Computed values

- wurtzite AlN (space group P63mc), Si on N's site, charge +1, 2 unpaired electrons: DFT-r2SCAN on-site force constant of Si (softest direction) 12.1 eV/Å², on-site force constant of Si (intermediate direction) 12.9 eV/Å², on-site force constant of Si (stiffest direction) 17.6 eV/Å²
- zinc monoselenide, substitutional silicon on the zinc site, charge state +2: DFT-r2SCAN on-site force constant of Si (in any direction) 13.3 eV/Å²